Computed values

We ran HSE06 on r2SCAN geometries on an H atom (of a hydroxyl; nearest O at 0.979 and 1.96 Å; its O has Zn at 2.12 Å (which has 4 O), In at 2.17 Å (6 O), In at 2.30 Å (6 O)) at interstitial H (charge -1; as a hydroxyl; nearest metals Zn at 2.5 Å, In at 2.5 Å, Zn at 2.5 Å, In at 2.9 Å and Zn at 3.1 Å) in amorphous In-Zn oxide (In:Zn = 2:1) (remark: such values missed their lab check, which had only other elements; a learned potential made the glass; it may ionize in a larger cell; metals trap two of the electrons, and in HSE06 such forms are almost never as stable as charge +1) and found that its ²H quadrupole coupling C_Q (eQV_zz/h) is 0.257 MHz and its EFG asymmetry parameter η is 0.04.
We ran r²SCAN on an H atom (of a hydroxyl; nearest O at 0.990 and 1.84 Å; its O has Ga at 1.96 Å (which has 5 O), Ga at 2.28 Å (5 O), In at 2.28 Å (6 O)) at interstitial H (charge +1; as a hydroxyl; nearest metals Ga at 2.4 Å, In at 2.6 Å, Ga at 2.7 Å, In at 2.7 Å and Ga at 2.8 Å) in amorphous In-Ga oxide (In:Ga = 2:1) (remark: such values missed their lab check, which had only other elements; a learned potential made the glass) and found that its ²H quadrupole coupling C_Q (eQV_zz/h) is 0.219 MHz and its EFG asymmetry parameter η is 0.07.
When an H atom (of a hydroxyl; nearest O at 1.001 and 1.65 Å; its O has Zn at 1.94 Å (which has 4 O), In at 2.07 Å (6 O)) at interstitial H (charge +1; as a hydroxyl; nearest metals Zn at 2.4 Å, Zn at 2.5 Å, In at 2.6 Å, In at 2.9 Å and Zn at 2.9 Å) in indium zinc oxide (amorphous, 1 In per 3 Zn) is calculated with r²SCAN (remark: such values missed their lab check, which had only other elements; a learned potential made the glass; includes a lasting rearrangement of the glass), the ²H quadrupole coupling C_Q (eQV_zz/h) is 0.189 MHz and the EFG asymmetry parameter η is 0.08.
We ran HSE06 on r2SCAN geometries on an H atom (neighbours Zn at 1.65 Å (which has 3 O), In at 1.99 Å (5 O); nearest O at 2.65 and 2.68 Å) at an O vacancy holding one H (charge -1; as H on metal; the missing O was bonded to 3 In and 1 Zn; nearest metals In at 2.1 Å, In at 2.1 Å, Zn at 2.2 Å, In at 2.6 Å and Zn at 3.7 Å) in amorphous In-Ga-Zn oxide (In:Ga:Zn = 10:1:1) (remark: such values missed their lab check, which had only other elements; a learned potential made the glass; it may ionize in a larger cell; metals trap two of the electrons, and in HSE06 such forms are almost never as stable as charge +1) and found that its ²H quadrupole coupling C_Q (eQV_zz/h) is 0.060 MHz and its EFG asymmetry parameter η is 0.39.
We ran r²SCAN on an H atom (neighbours In at 1.86 Å (which has 4 O), In at 2.06 Å (5 O); nearest O at 2.50 and 2.59 Å) at an O vacancy with one H 2.0 Å away (charge -1; as H on metal; the missing O was bonded to 1 In, 1 Ga and 1 Zn; the metals nearest to the vacant site are Zn at 1.6 Å, Ga at 1.7 Å, In at 2.3 Å, Zn at 3.4 Å and In at 3.4 Å) in amorphous mixed oxide of indium, gallium and zinc in the atomic proportions 5:1:6 (remark: such values missed their lab check, which had only other elements; a learned potential made the glass; it may ionize in a larger cell; metals trap two of the electrons, and in HSE06 such forms are almost never as stable as charge +1) and found that its ²H quadrupole coupling C_Q (eQV_zz/h) is 0.057 MHz and its EFG asymmetry parameter η is 0.14.
When an H atom (neighbours Ga at 1.59 Å (which has 3 O); nearest O at 2.56 and 2.75 Å) at an O vacancy holding one H (charge -1; as H on metal; the missing O was bonded to 2 In and 1 Ga; nearest metals Ga at 2.0 Å, In at 2.4 Å, In at 2.4 Å, Zn at 3.1 Å and Ga at 3.1 Å) in amorphous In-Ga-Zn oxide (In:Ga:Zn = 2:1:3) is calculated with r²SCAN (remark: such values missed their lab check, which had only other elements; a learned potential made the glass; it may ionize in a larger cell; metals trap two of the electrons, and in HSE06 such forms are almost never as stable as charge +1; includes a lasting rearrangement of the glass), the ²H quadrupole coupling C_Q (eQV_zz/h) is 0.072 MHz and the EFG asymmetry parameter η is 0.10.
When an H atom (of a hydroxyl; nearest O at 0.979 and 2.14 Å; its O has Ga at 1.90 Å (which has 4 O), In at 2.25 Å (6 O)) at interstitial H (charge -1; as a hydroxyl; nearest metals Ga at 2.5 Å, In at 2.6 Å, In at 2.6 Å, Ga at 2.6 Å and In at 3.1 Å) in amorphous In-Ga-Zn oxide (In:Ga:Zn = 3:1:1) is calculated with LAK on r2SCAN geometries (remark: such values missed their lab check, which had only other elements; a learned potential made the glass; metals trap two of the electrons, and in HSE06 such forms are almost never as stable as charge +1), the ²H quadrupole coupling C_Q (eQV_zz/h) is 0.252 MHz and the EFG asymmetry parameter η is 0.07.
When an H atom (neighbours In at 1.75 Å (which has 4 O), In at 1.88 Å (4 O); nearest O at 2.48 and 2.73 Å; H at 2.13 Å) at an O vacancy holding two H (charge 0; as two H on metals; the missing O was bonded to 3 In and 1 Ga; nearest metals In at 2.1 Å, Ga at 2.2 Å, In at 2.4 Å, In at 2.4 Å and Ga at 3.7 Å) in amorphous mixed oxide of indium, gallium and zinc in the atomic proportions 3:2:1 is calculated with HSE06 on r2SCAN geometries (remark: such values missed their lab check, which had only other elements; a learned potential made the glass), the ²H quadrupole coupling C_Q (eQV_zz/h) is 0.086 MHz and the EFG asymmetry parameter η is 0.13.
When an H atom (of a hydroxyl; nearest O at 0.974 and 2.60 Å; its O has Ga at 2.08 Å (which has 5 O), Ga at 2.12 Å (5 O), In at 2.28 Å (3 O)) at interstitial H (charge -1; as a hydroxyl; nearest metals Ga at 2.4 Å, Ga at 2.5 Å, In at 2.5 Å, Ga at 3.3 Å and Ga at 3.5 Å) in amorphous mixed oxide of indium, gallium and zinc in the atomic proportions 1:4:1 is calculated with HSE06 on r2SCAN geometries (remark: such values missed their lab check, which had only other elements; a learned potential made the glass; the structure isn't a minimum in HSE06; metals trap two of the electrons, and in HSE06 such forms are almost never as stable as charge +1; includes a lasting rearrangement of the glass), the ²H quadrupole coupling C_Q (eQV_zz/h) is 0.282 MHz and the EFG asymmetry parameter η is 0.04.
We ran r²SCAN on an H atom (of a hydroxyl; nearest O at 0.979 and 2.14 Å; its O has In at 2.19 Å (which has 6 O), In at 2.24 Å (6 O), In at 2.48 Å (6 O)) at interstitial H (charge +1; as a hydroxyl; nearest metals In at 2.5 Å, In at 2.7 Å, In at 2.9 Å, In at 3.0 Å and In at 3.1 Å) in indium gallium oxide (amorphous, 3 In per 1 Ga) (remark: such values missed their lab check, which had only other elements; a learned potential made the glass) and found that its ²H quadrupole coupling C_Q (eQV_zz/h) is 0.258 MHz and its EFG asymmetry parameter η is 0.04.
When an H atom (of a hydroxyl; nearest O at 0.997 and 1.70 Å; its O has Zn at 2.03 Å (which has 5 O), Zn at 2.06 Å (4 O), In at 2.33 Å (6 O)) at interstitial H (charge +1; as a hydroxyl; nearest metals Zn at 2.4 Å, In at 2.5 Å, Zn at 2.5 Å, In at 2.6 Å and Zn at 2.7 Å) in amorphous mixed oxide of indium, gallium and zinc in the atomic proportions 1:1:4 is calculated with LAK on r2SCAN geometries (remark: such values missed their lab check, which had only other elements; a learned potential made the glass; includes a lasting rearrangement of the glass), the ²H quadrupole coupling C_Q (eQV_zz/h) is 0.196 MHz and the EFG asymmetry parameter η is 0.10.
When an H atom (neighbours Zn at 1.77 Å (which has 3 O), Zn at 1.95 Å (3 O), In at 1.97 Å (5 O); nearest O at 2.88 and 2.92 Å) at an O vacancy holding one H (charge +1; as H on metal; the missing O was bonded to 1 In and 2 Zn; nearest metals Zn at 1.8 Å, Zn at 1.9 Å, In at 2.0 Å, In at 3.2 Å and In at 3.7 Å) in indium zinc oxide (amorphous, 5 In per 1 Zn) is calculated with r²SCAN (remark: such values missed their lab check, which had only other elements; a learned potential made the glass), the ²H quadrupole coupling C_Q (eQV_zz/h) is -0.039 MHz and the EFG asymmetry parameter η is 0.53.
When an H atom (neighbours Ga at 1.58 Å (which has 3 O), Zn at 1.90 Å (3 O); nearest O at 2.54 and 2.71 Å) at an O vacancy holding one H (charge +1; as H on metal; the missing O was bonded to 1 Ga and 2 Zn; nearest metals Ga at 1.7 Å, Zn at 2.0 Å, Zn at 2.1 Å, Ga at 3.0 Å and Zn at 3.4 Å) in amorphous Ga-Zn oxide (Ga:Zn = 1:2) is calculated with r²SCAN (remark: such values missed their lab check, which had only other elements; a learned potential made the glass), the ²H quadrupole coupling C_Q (eQV_zz/h) is 0.080 MHz and the EFG asymmetry parameter η is 0.28.
We ran r²SCAN on an H atom (neighbours Ga at 1.66 Å (which has 3 O), Zn at 1.73 Å (3 O); nearest O at 2.83 and 2.86 Å) at an O vacancy holding two H (charge +2; as one H on metal and a hydroxyl; the missing O was bonded to 2 Ga and 1 Zn; nearest metals Zn at 1.7 Å, Ga at 1.8 Å, Ga at 3.0 Å, Ga at 3.1 Å and Ga at 3.6 Å) in gallium zinc oxide (amorphous, 1 Ga per 1 Zn) (remark: such values missed their lab check, which had only other elements; a learned potential made the glass; includes a lasting rearrangement of the glass) and found that its ²H quadrupole coupling C_Q (eQV_zz/h) is 0.066 MHz and its EFG asymmetry parameter η is 0.43.
When an H atom (of a hydroxyl; nearest O at 0.984 and 1.66 Å; its O has Zn at 1.96 Å (which has 3 O), In at 2.12 Å (6 O)) at interstitial H (charge -1; as a hydroxyl; nearest metals Zn at 2.3 Å, Zn at 2.3 Å, Zn at 2.6 Å, Zn at 2.7 Å and In at 2.8 Å) in amorphous mixed oxide of indium, gallium and zinc in the atomic proportions 1:3:6 is calculated with r²SCAN (remark: such values missed their lab check, which had only other elements; a learned potential made the glass; metals trap two of the electrons, and in HSE06 such forms are almost never as stable as charge +1), the ²H quadrupole coupling C_Q (eQV_zz/h) is 0.224 MHz and the EFG asymmetry parameter η is 0.06.
We ran HSE06 on r2SCAN geometries on an H atom (neighbours Ga at 1.56 Å (which has 3 O); nearest O at 2.77 and 2.84 Å) at an O vacancy holding one H (charge -1; as H on metal; the missing O was bonded to 1 In and 2 Ga; nearest metals Ga at 2.0 Å, Ga at 2.2 Å, In at 2.3 Å, In at 2.8 Å and In at 3.5 Å) in indium gallium oxide (amorphous, 1 In per 1 Ga) (remark: such values missed their lab check, which had only other elements; a learned potential made the glass; metals trap two of the electrons, and in HSE06 such forms are almost never as stable as charge +1; includes a lasting rearrangement of the glass) and found that its ²H quadrupole coupling C_Q (eQV_zz/h) is 0.076 MHz and its EFG asymmetry parameter η is 0.10.